DFT results

With HSE06 on r²SCAN geometries, we obtain for a Ga atom (bonded to 4 O at 1.83 to 1.90 Å) in amorphous ternary oxide containing gallium and zinc in a mole ratio of 2 to 1 (defect-free, melt-quenched sample 3) (remark: such values missed their lab check; a learned potential made the glass) a ⁷¹Ga NMR quadrupolar coupling parameter C_Q of -12.7 MHz.
With r²SCAN+rVV10, we obtain for the clean Rh(100) surface after uptake of 13.9 Cl atoms/nm² (1.15 nm² surface cell) (remark: a rebuilt layer, which a real surface needn't reach; from a provisional projection; its electronic state is in doubt; r2SCAN+rVV10's magnetism here may be an artefact) a ⟨ICOHP⟩ of Cl–Rh bonds, added Cl bound to 2 Rh of -2.37 eV and an ICOBI bond index of the Cl–Rh bonds, averaged over added Cl with Rh coordination number 2 of 0.37.
Calculations on an O atom (in C8H10O2Ru; bonded to C, and to W of the surface) of the adsorbed product of the step Ru(dmbd)(CO)3 → Ru(dmbd)(CO)2* + CO* (dmbd = 2,3-dimethylbutadiene) on pristine tungsten (110) substrate (surface coverage 0.88 nm⁻²) with r²SCAN ΔSCF on r²SCAN+rVV10 geometries (remark: not checked against measurements; the product may have lower forms) yield a shift in oxygen 1s binding energy, after addition of the substrate's work function before adsorption, from that of oxygen bonded to carbon in Ru(dmbd)(CO)3 vapour of -3.59 eV, an initial-state part of the O 1s shift (relative to O bonded to C in gaseous Ru(dmbd)(CO)3, after adding the adsorbate-free surface's work function) of -0.45 eV and a final-state (screening) part of the O 1s shift (relative to O bonded to C in gaseous Ru(dmbd)(CO)3, after adding the adsorbate-free surface's work function) of -3.14 eV.
Calculations on Sc_Ga in CuAu-type InGaAs2 (ordered alloy, ground-state structure in each charge state) with DFT (r2SCAN) (remark: not checked against measurements) yield a relaxation volume ΔV_rel of the 0 charge state of 11.4 Å³, a strain derivative of the formation energy in charge state 0 under tensile biaxial strain in the (001) plane of -73 meV/% and a change in defect formation energy per % tensile strain, uniaxial stress along tetragonal [100], in charge state 0 of -36 meV/%.
With DFT (r2SCAN), we obtain for interstitial Cu at the Σ5 (310)[001] symmetric tilt grain boundary in rock-salt TiN (one solute atom per 0.57 nm²) (remark: not checked against measurements) an E_seg at the most stable site, relative to a bulk TiN interstitial site (negative = bound) of -5.65 eV.
Calculations on a free-standing (100) slab of polar orthorhombic (Pca21) HfO2 with 6 cation layers (dysprosium substituted for hafnium in the second cation layer, 2 Dy and 1 oxygen vacancy per 51 Å² (1×2) cell, bare surfaces, polar axis along c) with r²SCAN+rVV10 (remark: not checked against measurements) yield a mean effective co-ordination number of dysprosium of 6.3, a mean dysprosium bond length ⟨d⟩ of 2.252 angstrom, a ⟨q_Bader⟩ of Dy of 2.07 e, a closest Dy···Dy contact distance of 3.38 angstrom, a smallest separation between dysprosium and a vacant oxygen site of 1.65 angstrom and a bond-vector change averaged over bonds far from the dopants of 0.03 angstrom.
With DFT (r2SCAN), we obtain for As_O in baddeleyite (ZrO2) (on O bonded to 3 Zr at 2.09 Å on average, magnetization 1 μB per cell at charge 0 and 0 μB per cell at charge -1) (remark: it has rearranged away from the named sites; one charge is never the lowest (negative U); such barriers missed their lab check, and real ones can be far lower) a classical e⁻ capture barrier (CCD curve crossing, q_initial = 0) of 0.15 eV and a nonradiative electron capture barrier in the Marcus approximation, charge state 0 before capture of 0.14 eV.
Calculations on the Pt_Si-Se_Si associate in Si-I (energetically preferred configuration in each charge state) with hybrid DFT (HSE06) yield a relaxation volume (charge state +1, electron reservoir at the VBM) of 2.4 Å³, a relaxation volume for q = +1, E_F at the CBM of -0.5 Å³, a minimum dE_f/dε over defect orientations for biaxial tensile strain in the (001) plane, q = +1, E_F at the VBM of -68 meV/%, a max. slope of formation energy vs. (001) biaxial tensile strain across orientational variants of the defect, q = +1, E_F = VBM of 6 meV/%, a strain derivative of the defect formation energy for uniaxial stress along [110] (tensile strain positive), charge state +1, E_F at the VBM, minimum over defect orientations of -57 meV/% and a maximum strain derivative of the defect formation energy over orientations, uniaxial tension along [110], charge state +1, Fermi level at the VBM of 63 meV/%.
With r²SCAN+rVV10 on rev-vdW-DF2 geometries, we obtain for an ordered monolayer of the thiol C4H10S (R-SH → RS* + ½ H2, R = butyl) on pristine (0001) facet of Re (2-molecule cell, 4.36 molecules/nm²) (remark: this kind of calculation missed its lab check; such changes were mostly too negative) a Φ_coated − Φ_uncoated of -1.81 eV.
With ωB97X-D3(BJ), we obtain for the reactant complex of the gas-phase insertion SiH(N(CH3)2)3 + SiF2 → CH3N(CH3)Si(N(CH3)2)(SiHF2)N(CH3)CH3 (singlet spin state) a Si-H bond length (bond that breaks during the reaction) of 1.48 angstrom, a Mayer bond order of the Si–H bond broken in the reaction of 0.99, a silicon–silicon distance for the bond formed by the reaction of 3.09 angstrom, a Si–Si Mayer bond order (bond formed in the reaction) of 0.03, a Si–H separation for the bond created by the reaction of 3.61 angstrom and a Mayer bond order (MBO) of the Si–H bond created during the reaction of 0.00.
Calculations on Nb on Sn's site next to a vacancy of Sn in rutile SnO2 in P42/mnm (charge -2, spin 1/2, about C1 symmetry, nucleus: O with 3 Sn at 2.07 to 2.08 Å, 2.62 Å from the atom with the most spin) with r²SCAN on HSE06 geometries yield a ¹⁷O quadrupolar coupling constant C_Q of 5.20 MHz and a ∫(ρ↑ − ρ↓) dV over the atom's Voronoi cell of 0.087 electrons.
Calculations on the aqueous cleavage of the Si-O bond of SiF3-OAl(OH)3⁻ (a cluster model of a silicate of Al) by H3PO4 (3 further explicit waters, etchant at 1 mol/L, associative path) with LC-ωPBE-D3(BJ)/SMD//B3LYP-D4 (remark: this method missed its lab check; includes the metal's uptake of water; the metal may hold too few waters; forms with a further bridge, which can be much lower, were left out) yield a complexation free energy at 25 °C (reactant complex minus separated reactants) of -11.3 kJ mol⁻¹, a Gibbs free energy of the first transition state (Si-O bond formation) relative to the separated reactants at 25 °C of 11.2 kJ mol⁻¹, a relative free energy ΔG of the adduct IM1 at 25 °C (separated reactants taken as zero) of -6.8 kJ mol⁻¹, a Gibbs free energy change from the separated reactants to the second intermediate, an adduct, at 25 °C of 9.5 kJ mol⁻¹, a relative Gibbs energy of the third transition state (Si-O bond formation, 25 °C, separated reactants = 0) of 16.3 kJ mol⁻¹ and a G(INT3, adduct) − G(separated reactants) at 25 °C of -11.4 kJ mol⁻¹.
With RPBE, we obtain for Ru in Fm-3m, cubic (fully relaxed (111)[-1-12] shear deformation) (remark: the same calculation in r2SCAN missed its lab check; in r2SCAN an instability sets in before the peak) a τ_ideal (true shear stress, first peak) of 29.4 GPa.
With LC-ωPBE-D3(BJ)/SMD//B3LYP-D4 with no outer waters, we obtain for the aqueous conversion of [Cu(C6H18N4)(H2O)]²⁺ (square pyramidal, doublet, ligand bound by 4 amine N) to [Cu(C6H18N4)]²⁺ (square planar, doublet, ligand bound by 4 amine N) (balanced by liquid water; ligand, in any protonation state: triethylenetetramine) (remark: not checked against measurements) a Gibbs energy change under standard-state conditions at 25 °C of 1.5 kJ mol⁻¹.
Calculations on the AbbA CbA-stacked ZrSSe/GaSe heterobilayer with ZrSSe on top (Se-Zr-S from the bottom) (bottom-up stacking notation, uppercase anions, strained into a commensurate 1×1 cell) with optB86b-vdW (remark: not checked against measurements; sensitive to the choice of valence shells) yield a ΔE vs. AbbA BaC stacking of -18.63 meV per unit cell and a d_int (distance between the layers' facing atomic planes) of 3.058 angstrom.
With r²SCAN+rVV10, we obtain for an uncharged 180° domain wall in an NbOI2-type monolayer of NbOFCl (F above, Cl below) (started between two pairs of chains, two walls per 4 cells) (remark: not checked against measurements; the wall may be at a saddle, and functionals differ widely) a domain wall energy (negative if stripe domains are favored) of -0.66 meV/Å, a width of the domain wall from the steepest gradient between rows of 3.3 angstrom and a maximum polar displacement between domain walls normalized to the single-domain value of 1.05.
With DFT (r2SCAN), we obtain for Ti substituting for Ga at the As core of the Lomer edge dislocation in GaAs in F-43m, cubic (Burgers vector 1/2⟨110⟩, line along ⟨110⟩, glide plane (001), core structure: 5/7 ring, one defect per 16.0 Å of line) (remark: this method missed its lab check in Si; may be much too strong, as the cell's other dislocations add to the shear; includes the potential of a charged line, which depends on the cell; the crystal between the cell's cores is strongly sheared) a defect–dislocation interaction energy at defect charge q = -1, with attraction counted as positive of 1.23 eV.
With r²SCAN+rVV10, we obtain for wurtzite AlN with Zn on 16.7% of the cation sites and Ti on 16.7% of the cation sites ((0001) film at +3% biaxial strain, one quasi-random Al32Zn8Ti8N48 cell, lowest unconstrained path found for polarization reversal in 48 formula units) (remark: not checked against measurements) a polarization reversal barrier of 66.6 meV per formula unit.
Calculations on the band of the Si-O stretch of OH bonded to Hf and Si (one mode per cell) at the reacting site after the step O-H* + O-Hf(OH)3* → (O)2Hf(OH)2* + H2O (earlier: HfCl4 binds at O-H and loses Cl as HCl, then H2O replaces the grafted group's Cl with OH, releasing HCl (three times)) on amorphous SiO2 surface with 4.1 OH groups per nm² (cell area 1.5 nm²) with DFT (PBEsol) (remark: such values missed their lab check in r2SCAN+rVV10; one small patch, and a learned potential made the glass; the product may have lower forms) yield a band position (harmonic approximation) of 839 cm-1.
Calculations on splitting of Si(OSiH3)(CH3)2–OSiH3 (a cluster mimicking low-k organosilica) at the Si–O bond by H3PO4 and H3O⁺ acting together in water (associative route in 1 M pre-associated etchant with 3 extra explicit solvent waters) with ωB97M-V/SMD//B3LYP-D4 (remark: this method missed its lab check; the change with temperature is unreliable) yield a largest free energy barrier at 80 °C measured from the reactants or any preceding minimum of 91.9 kJ mol⁻¹, a base-10 logarithm of the per-bond Eyring rate in s⁻¹ at 80 °C and a pre-associated etchant concentration of 1 mol L⁻¹ of -0.7, a largest free energy barrier at 160 °C measured from the reactants or any preceding minimum of 107.7 kJ mol⁻¹ and a base-10 logarithm of the per-bond Eyring rate in s⁻¹ at 160 °C and a pre-associated etchant concentration of 1 mol L⁻¹ of 0.0.
Calculations on the ALD surface step MoF6* + Zn* → MoF5* + ZnF* on Mo(110) with 14.3 nm⁻² of preadsorbed Zn (surface cell area 1.12 nm²) with RPBE//rev-vdW-DF2 (remark: the barrier may be too low, as DFT didn't follow the whole path; DFT didn't follow the whole path) yield a barrier height from the separately adsorbed reactants of 0.56 eV.
With r²SCAN+rVV10, we obtain for the reaction Hf(PMe3)* + 4 F* → Hf vacancy + HfF4(PMe3)(g) at a top Hf atom (originally bonded to 6 F; already out on the surface, 6.3 Å from its lattice site) on fluorine-terminated m-HfO2(-111) with a F surface density of 18.3 nm⁻² (reconstructed surface, 1.31 nm² cell) (remark: not checked against measurements; a state may be metastable; the surface has many rebuilt forms, and lower ones may exist; the surface is metastable, as it has a lower form) an etch product desorption energy of 3.39 eV.
Calculations on a C atom (in a molecule with no bond to the surface; bonded to N and 3 C; one of 2 alike) of intact adsorbed Mo(NtBu)2(NMe2)2 on hydroxylated α-Al2O3(0001) surface with 15.3 bridging OH groups per nm² (surface coverage 0.73 nm⁻²) with HSE06 ΔSCF on r²SCAN+rVV10 geometries (remark: not checked against measurements) yield a core-level C 1s binding-energy shift (relative to C bonded to N and 3 C in gaseous Mo(NtBu)2(NMe2)2) of -0.63 eV.
With DFT (r2SCAN), we obtain for an O atom (bonded to 4 Zn; 2.46 Å from the defect) at an O vacancy holding one H (charge -1; as H on metal; the missing O was bonded to 2 In and 2 Zn; nearest metals In at 1.4 Å, In at 2.3 Å, Zn at 2.4 Å, Zn at 3.1 Å and Zn at 3.1 Å) in amorphous In-Ga-Zn-O (In:Ga:Zn = 2:1:3) (remark: such values missed their lab check; a learned potential made the glass; it may ionize in a larger cell; metals trap two of the electrons, and in HSE06 such forms are almost never as stable as charge +1) an oxygen-17 quadrupolar coupling C_Q of 2.85 MHz and a η_Q of 0.23.